Computed values

[DFT (PBEsol)] SnLaSbO6 in P312, No. 149: Voigt–Reuss–Hill shear modulus = 55.27 GPa, Young's modulus (Voigt–Reuss–Hill average) = 146.1 GPa, C11 = 248.6 GPa, C12 = 126.7 GPa, C13 = 93.86 GPa
[DFT (PBEsol)] GaInB2As4 in P1, No. 1 (remark: doubtful: it relaxed to a cell whose proportions differ from the given one's by over 8%): Voigt–Reuss–Hill shear modulus = 56.92 GPa, Young's modulus (Voigt–Reuss–Hill average) = 140.8 GPa, VRH Poisson's ratio = 0.237, Vickers hardness (empirical model) = 8.595 GPa, aggregate compressional wave velocity VP = 5.425 km s⁻¹
[hybrid DFT (HSE06)] AlGaTeSe4 in I-4: Voigt–Reuss–Hill shear modulus = 19.03 GPa, Young's modulus (Voigt–Reuss–Hill average) = 41.88 GPa, Al2TeSe4–Ga2TeSe4 mixing energy (I4/m endmembers as reference) = 1.292 meV/atom, VRH Poisson's ratio = 0.101, aggregate compressional wave velocity VP = 3.006 km s⁻¹, isotropic aggregate VS = 2.003 km s⁻¹
[MACE-MPA-0 (machine-learned potential)] Si4CSn3 in Cm, No. 8: Voigt–Reuss–Hill shear modulus = 21.85 GPa, Young's modulus (Voigt–Reuss–Hill average) = 57.60 GPa, maximum zone-centre phonon frequency ω_max of the modelled cell = 588.1 cm^-1, VRH Poisson's ratio = 0.318, aggregate compressional wave velocity VP = 4.173 km s⁻¹, isotropic aggregate VS = 2.156 km s⁻¹
[MACE-MPA-0 (machine-learned potential)] Cd6S2Se3Te in P31m: Voigt–Reuss–Hill shear modulus = 14.03 GPa, Young's modulus (Voigt–Reuss–Hill average) = 37.83 GPa, C11 = 60.66 GPa, C12 = 34.64 GPa, C13 = 27.92 GPa, C33 = 72.51 GPa
[MACE-MPA-0 (machine-learned potential)] Nb2TaCaO8 in Cm, No. 8: Voigt–Reuss–Hill shear modulus = 31.98 GPa, Young's modulus (Voigt–Reuss–Hill average) = 88.53 GPa, maximum zone-centre phonon frequency ω_max of the modelled cell = 844.9 cm^-1, CaNb3O8–CaTa3O8 mixing energy (Cm endmembers as reference) = -1.548 meV/atom, VRH Poisson's ratio = 0.384, aggregate compressional wave velocity VP = 5.853 km s⁻¹
[SevenNet-0 (machine-learned potential)] CoFe4Mn in P3m1, No. 156: Voigt–Reuss–Hill shear modulus = 52.39 GPa, Young's modulus (Voigt–Reuss–Hill average) = 142.4 GPa, C11 = 239.7 GPa, C12 = 145.1 GPa, C13 = 87.94 GPa, C33 = 408.5 GPa
[PET-OMAD-S (machine-learned potential)] Zn3Hg2Se3STe in Pm, No. 6: Voigt–Reuss–Hill shear modulus = 19.53 GPa, Young's modulus (Voigt–Reuss–Hill average) = 52.40 GPa, maximum zone-centre phonon frequency ω_max of the modelled cell = 304.6 cm^-1, Hg2Zn3Se4Te–Hg2Zn3S4Te mixing energy (R3m endmembers as reference) = 1.993 meV/atom, VRH Poisson's ratio = 0.342, aggregate compressional wave velocity VP = 3.526 km s⁻¹
[DFT (PBEsol)] AlCdSbS in R3m, No. 160: Voigt–Reuss–Hill shear modulus = 23.54 GPa, Young's modulus (Voigt–Reuss–Hill average) = 61.73 GPa, C11 = 91.44 GPa, C12 = 37.00 GPa, C13 = 33.30 GPa
[PET-MAD-S 1.6 (machine-learned potential)] AuNa5BrCl3 in Cm, No. 8: Voigt–Reuss–Hill shear modulus = 13.66 GPa, Young's modulus (Voigt–Reuss–Hill average) = 34.56 GPa, maximum zone-centre phonon frequency ω_max of the modelled cell = 204.2 cm^-1, Na5AuCl4–Na5AuBr4 mixing energy (C2/m endmembers as reference) = 2.752 meV/atom, VRH Poisson's ratio = 0.265, aggregate compressional wave velocity VP = 3.494 km s⁻¹
[PET-OMAD-S (machine-learned potential)] AuPt in Pmmn, No. 59: Voigt–Reuss–Hill shear modulus = 32.57 GPa, Young's modulus (Voigt–Reuss–Hill average) = 92.92 GPa, VRH Poisson's ratio = 0.426, aggregate compressional wave velocity VP = 3.525 km s⁻¹, isotropic aggregate VS = 1.263 km s⁻¹, elastic Debye temperature θD = 169.8 K
[hybrid DFT (HSE06)] AlNiMoTa in F-43m, No. 216: Voigt–Reuss–Hill shear modulus = 95.41 GPa, Young's modulus (Voigt–Reuss–Hill average) = 247.1 GPa, C11 = 335.8 GPa, C12 = 133.1 GPa, C44 = 91.63 GPa, VRH Poisson's ratio = 0.295
[PET-OMat-S (machine-learned potential)] Sn6Ru3CoZr6 in P-6, No. 174: Voigt–Reuss–Hill shear modulus = 54.54 GPa, Young's modulus (Voigt–Reuss–Hill average) = 141.4 GPa, maximum zone-centre phonon frequency ω_max of the modelled cell = 217.5 cm^-1, Zr3Co2Sn3–Zr3Ru2Sn3 mixing energy (P-62m endmembers as reference) = -0.696 meV/atom, VRH Poisson's ratio = 0.296, aggregate compressional wave velocity VP = 4.745 km s⁻¹
[PET-MAD-S 1.6 (machine-learned potential)] ordered PdGe0.5Si0.5 in P4mm, No. 99: Voigt–Reuss–Hill shear modulus = 44.87 GPa, Young's modulus (Voigt–Reuss–Hill average) = 120.4 GPa, C11 = 146.0 GPa, C12 = 115.0 GPa, C13 = 91.70 GPa, C33 = 272.7 GPa
[PET-OMAD-S (machine-learned potential)] BaZn2AsSb in P4/nmm: Voigt–Reuss–Hill shear modulus = 20.98 GPa, Young's modulus (Voigt–Reuss–Hill average) = 55.76 GPa, C11 = 76.16 GPa, C12 = 55.51 GPa, C13 = 34.16 GPa, C33 = 90.10 GPa
[PET-MAD-S 1.6 (machine-learned potential)] V2TiN in P4/nmm, No. 129: Voigt–Reuss–Hill shear modulus = 81.57 GPa, Young's modulus (Voigt–Reuss–Hill average) = 213.8 GPa, C11 = 320.8 GPa, C12 = 123.6 GPa, C13 = 115.7 GPa, C33 = 342.4 GPa
[MACE-MPA-0 (machine-learned potential)] inverse Heusler CoFe2Ge: Voigt–Reuss–Hill shear modulus = 79.00 GPa, Young's modulus (Voigt–Reuss–Hill average) = 210.2 GPa, C11 = 258.9 GPa, C12 = 180.1 GPa, C44 = 125.4 GPa, VRH Poisson's ratio = 0.330
[DFT (PBEsol)] BaSiSe3 in C2/m, No. 12: Voigt–Reuss–Hill shear modulus = 11.21 GPa, Young's modulus (Voigt–Reuss–Hill average) = 29.84 GPa, VRH Poisson's ratio = 0.331, aggregate compressional wave velocity VP = 3.031 km s⁻¹, isotropic aggregate VS = 1.524 km s⁻¹
[PET-OMAD-S (machine-learned potential)] InMgPt4La4 in P4/m, No. 83: Voigt–Reuss–Hill shear modulus = 16.43 GPa, Young's modulus (Voigt–Reuss–Hill average) = 46.07 GPa, maximum zone-centre phonon frequency ω_max of the modelled cell = 178.8 cm^-1, La2Pt2In–La2Pt2Mg mixing energy (P4/mbm endmembers as reference) = -14.44 meV/atom, VRH Poisson's ratio = 0.402, aggregate compressional wave velocity VP = 3.144 km s⁻¹
[SevenNet-0+D3(BJ) (machine-learned potential)] Sc2Se3 in R-3m, No. 166: Voigt–Reuss–Hill shear modulus = 17.38 GPa, Young's modulus (Voigt–Reuss–Hill average) = 45.19 GPa, C11 = 79.12 GPa, C12 = 24.11 GPa, C13 = 17.77 GPa, C33 = 64.12 GPa
[PET-OMat-S (machine-learned potential)] Sn2CuCo in P-3m1, No. 164: Voigt–Reuss–Hill shear modulus = 35.19 GPa, Young's modulus (Voigt–Reuss–Hill average) = 94.05 GPa, C11 = 135.0 GPa, C12 = 89.17 GPa, C13 = 64.54 GPa, C33 = 155.6 GPa
[MACE-MPA-0 (machine-learned potential)] IrSr2Ba2S6 in R32, No. 155: Voigt–Reuss–Hill shear modulus = 14.97 GPa, Young's modulus (Voigt–Reuss–Hill average) = 37.31 GPa, maximum zone-centre phonon frequency ω_max of the modelled cell = 297.5 cm^-1, Ba4IrS6–Sr4IrS6 mixing energy (R-3c endmembers as reference) = 12.87 meV/atom, VRH Poisson's ratio = 0.246, aggregate compressional wave velocity VP = 3.060 km s⁻¹
[DFT (PBEsol)] MgGaAlSe2STe in P1: Voigt–Reuss–Hill shear modulus = 18.25 GPa, Young's modulus (Voigt–Reuss–Hill average) = 46.78 GPa, maximum zone-centre phonon frequency ω_max of the modelled cell = 409.0 cm^-1, MgGaAlSe3Te–MgGaAlS3Te mixing energy (P1 endmembers as reference) = 1.489 meV/atom, VRH Poisson's ratio = 0.282, aggregate compressional wave velocity VP = 3.861 km s⁻¹
[PET-OMAD-S (machine-learned potential)] MgGeSbAs in I212121, No. 24: Voigt–Reuss–Hill shear modulus = 19.01 GPa, Young's modulus (Voigt–Reuss–Hill average) = 50.18 GPa, VRH Poisson's ratio = 0.320, aggregate compressional wave velocity VP = 4.036 km s⁻¹, isotropic aggregate VS = 2.078 km s⁻¹, elastic Debye temperature θD = 229.0 K
[MACE-MPA-0 (machine-learned potential)] IrB2 in Pmmn, No. 59 (remark: doubtful: it relaxed to a cell whose proportions differ from the given one's by over 8%): Voigt–Reuss–Hill shear modulus = 122.6 GPa, Young's modulus (Voigt–Reuss–Hill average) = 321.7 GPa, VRH Poisson's ratio = 0.312, aggregate compressional wave velocity VP = 5.969 km s⁻¹, isotropic aggregate VS = 3.121 km s⁻¹, elastic Debye temperature θD = 492.5 K
[PET-OMat-S (machine-learned potential)] NiPd3PtFe5 in P4mm, No. 99: Voigt–Reuss–Hill shear modulus = 79.86 GPa, Young's modulus (Voigt–Reuss–Hill average) = 194.9 GPa, C11 = 247.3 GPa, C12 = 1.44 GPa, C13 = 85.56 GPa, C33 = 212.4 GPa
[DFT (PBEsol)] ZnHg2CdS4 in P3m1, No. 156: Voigt–Reuss–Hill shear modulus = 18.69 GPa, Young's modulus (Voigt–Reuss–Hill average) = 51.02 GPa, C11 = 85.11 GPa, C12 = 50.93 GPa, C13 = 46.51 GPa, C33 = 112.3 GPa
[PET-OMat-S+D3(BJ) (machine-learned potential)] In2AgNaTe4 in I-42m, No. 121: Voigt–Reuss–Hill shear modulus = 7.59 GPa, Young's modulus (Voigt–Reuss–Hill average) = 21.12 GPa, C11 = 37.88 GPa, C12 = 29.96 GPa, C13 = 28.13 GPa, C33 = 44.27 GPa
[PET-MAD-S 1.6 (machine-learned potential)] Pt4Rh3Ru2 in C2/m, No. 12: Voigt–Reuss–Hill shear modulus = 121.7 GPa, Young's modulus (Voigt–Reuss–Hill average) = 314.0 GPa, VRH Poisson's ratio = 0.289, aggregate compressional wave velocity VP = 4.976 km s⁻¹, isotropic aggregate VS = 2.708 km s⁻¹, elastic Debye temperature θD = 370.1 K
[DFT (PBEsol)] Pb4SSe2Te in P4/mmm, No. 123: Voigt–Reuss–Hill shear modulus = 28.14 GPa, Young's modulus (Voigt–Reuss–Hill average) = 71.46 GPa, C11 = 88.46 GPa, C12 = 57.29 GPa, C13 = 10.58 GPa, C33 = 132.0 GPa
[MACE-MPA-0 (machine-learned potential)] HfSc3 in Pmmn, No. 59: Voigt–Reuss–Hill shear modulus = 45.46 GPa, Young's modulus (Voigt–Reuss–Hill average) = 109.2 GPa, maximum zone-centre phonon frequency ω_max of the modelled cell = 210.2 cm^-1, VRH Poisson's ratio = 0.201, aggregate compressional wave velocity VP = 4.652 km s⁻¹, isotropic aggregate VS = 2.847 km s⁻¹
[EAM (force field)] Ag6Cu2Ti in Immm, No. 71: Voigt–Reuss–Hill shear modulus = 36.74 GPa, Young's modulus (Voigt–Reuss–Hill average) = 99.60 GPa, maximum zone-centre phonon frequency ω_max of the modelled cell = 231.1 cm^-1, TiCu8–TiAg8 mixing energy (I4/mmm endmembers as reference) = 30.43 meV/atom, VRH Poisson's ratio = 0.355, aggregate compressional wave velocity VP = 4.186 km s⁻¹